Computed values

amorphous SiO2 with an orthorhombic Hf0.5Zr0.5O2(100) overlayer, Zr atom (bonded to 6 O at 2.08 to 2.23 Å and 1 Cl at 2.52 Å; bonded to the added Cl; 1.5 Å into the orthorhombic Hf0.5Zr0.5O2 from the interface) at an O vacancy with added Cl (charge -1; 0.1 Å into the amorphous SiO2 from the interface) in a stack
functional: r²SCAN ΔSCF on HSE06 geometries
remark: atoms' shifts narrowly missed their lab check; one small model of the interface; the alloy is an ordered stand-in; includes a wider rearrangement of the stack; atoms move off their sites
Zr 3d core-level shift (CLS) referenced to the same atom in the defect-free cell: -0.31 eV

2H-MoS2 in P63/mmc, #194, N–Nb defect pair (N_S–Nb_Mo), 2H polytype, at the measured lattice, charge -1, Cs symmetry, local vibrational mode: the 2nd highest of 4
functional: DFT (r2SCAN)
harmonic wavenumber shift Δν for ¹⁵N-for-¹⁴N substitution at the defect's nitrogen atom: -17.9 cm⁻¹

the reaction SiCl3N(C(CH3)(NCH(CH3)2))(CH(CH3)2)* → iPr-amd* + SiCl3* on Ni/Si-terminated NiSi(010) (axes b < a < c), iPr-amd: N,N'-diisopropylacetamidinate
functional: r²SCAN+rVV10//rev-vdW-DF2
remark: the same calculation in rev-vdW-DF2 missed its lab check; a lower, chelated state may have been missed; the path may rise further; only an estimate, as no saddle converged
E_TS − E_IS, with the adsorbed reactant as initial state: 1.00 eV

wurtzite GaN in P63mc, Be on Ga's site next to Zn on Ga's site, charge -1, spin 1/2, about C1 symmetry, nucleus: Ga with 4 N at 1.94 to 1.97 Å, 3.45 Å from the atom with the most spin
functional: DD-PBE0 on HSE06 geometries
remark: the isotropic part lacks core polarization
gallium-69 contact hyperfine constant: -16.1 MHz
⁶⁹Ga anisotropic hyperfine parameter b (A∥ = a + 2b): 0.50 MHz

gaseous Al(OSiH3), name: (siloxo)aluminium
functional: binary-encounter-Bethe (BEB) theory on Hartree-Fock orbitals with an ωB97M-V threshold
remark: this method missed its lab check
maximum total electron ionization cross section σ_max: 8.48 Å²

gas-phase dissociative ionization e⁻ + MgCp(NHtBu) → MgCp + NHtBu⁺ (rearranged) + 2 e⁻
functional: r²SCAN-D4//ωB97X-D3(BJ)
remark: not checked against measurements
thermochemical threshold E_th(0 K): 8.09 eV

the aqueous cleavage of the Ge-O bond of Ge(OGeH3)2(OH)-OGeH3 (a cluster model of GeO2) by water, 3 further explicit waters, in pure water, associative path
functional: ωB97M-V/C-PCM//B3LYP-D4
remark: this method missed its lab check
ΔG‡ at 25 °C (maximum rise in G from the reactants or any prior minimum): 60.4 kJ/mol
common logarithm of the transition-state theory (TST) rate per bond per second in pure water at 25 °C: 2.2

NH2/NH-terminated β-Si3N4(0001) (6.0 and 6.0 nm⁻², respectively), reaction N-SiH2(NEt2)* + N2H4 → N-SiH2(NHNH2)* + HNEt2 (co-reactant's ligand exchange; following N-H* + SiH2(NEt2)2 → N-SiH2(NEt2)* + HNEt2; the grafted Si is bonded to one NH of the surface), A_cell = 1.50 nm²
functional: r²SCAN+rVV10
zero-point vibrational energy (ZPVE) correction to the barrier from the adsorbed state: -0.11 eV
ΔZPE (separated reactants → transition state): -0.06 eV
ZPE correction to E_ads (before reaction): 0.05 eV
ZPE correction to the reaction energy from separated reactants to separated products: 0.01 eV